First-principles data

h-BN (#194), complex of C substituting for B and Mg substituting for B, at the measured lattice, charge +1, spin 1/2, about C1 symmetry, nucleus: N with 3 B at 1.44 to 1.45 Å, 2.41 Å from the atom with the most spin
functional: r²SCAN on HSE06 geometries
¹⁴N quadrupole coupling constant e²qQ/h: 0.21 MHz
N↑ − N↓ in the atom's Voronoi cell: 0.038 electrons

GaN, complex of Be substituting for Ga and Mn substituting for Ga, charge -1, spin 2, about Cs symmetry, nucleus: N with 1 Be at 1.83 Å, 1 Mn at 1.92 Å and 2 Ga at 1.97 Å, 1.92 Å from the atom with the most spin
functional: PBEsol on HSE06 geometries
remark: the sign means little, as η is near 1
¹⁴N quadrupole coupling constant e²qQ/h: -1.37 MHz